Computed values

## ordered Hf2.5Ti2.5Sn3 (Amm2)
r2SCAN results
resistivity times mean free path along worst axis: 36.0 ×10⁻¹⁶ Ω m²

## Cu3Se8 (R-3)
r2SCAN results
resistivity times mean free path along worst axis: 16.0 ×10⁻¹⁶ Ω m²